Simulation summary

trigonal HgZn5S4Se2 (P3m1)
functional: DFT (r2SCAN)
direction-averaged hole mass m_h (harmonic mean): 0.460 m0

triclinic CuAg2PO4 (P1), uniaxial strain ∥ [001]: -1.6%
functional: DFT (PBEsol)
direction-averaged hole mass m_h (harmonic mean): 2.287 m0
energy relative to the unstrained structure: 0.786 meV atom⁻¹
longitudinal stress in uniaxial tension (+) or compression (−): -1.074 GPa

tetragonal manganese aluminum (P4/mmm), uniaxial strain ∥ [110]: -1.5%
functional: BLYP
average DOS within approximately ±0.2 eV of the Fermi level: 0.532 states/eV per atom
Fermi velocity averaged over the Fermi surface: 4.794 10⁵ m/s
DOS spin polarization near E_F: -37.58 %
largest on-site spin moment: 2.206 μ_B
measured: unstrained MnAl (τ, P4/mmm): ordered moment = 1.94 μB (for Mn)

Cu5Au2Al (I4/mmm)
functional: r2SCAN+SOC
average DOS within approximately ±0.2 eV of the Fermi level: 0.281 states/eV per atom

LuAlSi2 (P-3m1)
functional: MACE-MPA-0 (machine-learned potential)
average volume per atom: 18.7 Å³ per atom

cubic BiHgBaCs (F-43m)
functional: optB88-vdW
calculated VBM–CBM gap: 0.60 eV

wurtzite-stannite copper zinc silicon selenide
functional: DFT (PBEsol)
average volume per atom: 20.8 Å³ per atom

tetragonal Bi4Ta3 (I4/mmm)
functional: DFT (PBEsol)
average DOS within approximately ±0.2 eV of the Fermi level: 0.902 states/eV per atom

tetragonal Ru3WAl2Ti2 (P4mm)
functional: DFT (PBEsol)
bulk modulus B: 218 GPa

KIn3Sb2Te2 (P-4m2)
functional: SCAN+rVV10
calculated VBM–CBM gap: 0.23 eV

triclinic AlPdAg5 (P1), under 4 GPa
functional: DFT (PBEsol)
average DOS within approximately ±0.2 eV of the Fermi level: 0.300 states/eV per atom

orthorhombic Ge2H6O2S (Cmcm), uniaxial strain ∥ [010]: -1.5%
functional: MS0
direction-averaged hole mass m_h (harmonic mean): 1.628 m0

LiCu3 (Pm-3m)
functional: r2SCAN+SOC
average volume per atom: 11.5 Å³ per atom

orthorhombic NiPt (Pmmn)
functional: DFT (PBEsol)
average volume per atom: 12.9 Å³ per atom

MnPdPtNi (Pmmm)
functional: DFT (PBEsol)
remark: doubtful
magnetic moment: 1.16 Bohr magnetons per atom

trigonal Al6Cu3Mo (P3m1)
functional: DFT (PBEsol)
average volume per atom: 15.1 Å³ per atom

Cd4SSe2Te (P-4m2)
functional: ωB97X
calculated VBM–CBM gap: 5.68 eV

rhombohedral WCoY2O6 (R-3), AFM, alternating (10-11) planes
functional: DFT (PBEsol)
remark: doubtful: the cells may differ in a second way, such as a distortion that only some of them made, so their differences needn't come from the stated change
energy relative to the ferromagnetically initialized state: -64.79 meV per Co atom

hexagonal SiGe (P-6m2), biaxial ε_∥ = -0.75%, (10-10) plane
functional: DFT (r2SCAN)
average volume per atom: 21.0 Å³ per atom

trigonal NiCo2Fe3 (P-3m1)
functional: MACE-MPA-0 (machine-learned potential)
formation enthalpy: -0.01 eV/atom

trigonal CoTaBaO6 (P312), up-up-down magnetic order
functional: optB86b-vdW
largest on-site spin moment: 1.202 μ_B
E − E(parallel-spin start): 57.12 meV per Co atom

cubic Ni7Cr (Fm-3m)
functional: DFT (r2SCAN)
average DOS within approximately ±0.2 eV of the Fermi level: 1.226 states/eV per atom
DOS spin polarization near E_F: -27.85 %
largest on-site spin moment: 2.772 μ_B

rhombohedral Zn2HgCd2Se5 (R3m)
functional: AK13
direction-averaged hole mass m_h (harmonic mean): 0.437 m0

trigonal TiZr3As4 (P3m1)
functional: hybrid DFT (HSE06)
average volume per atom: 19.4 Å³ per atom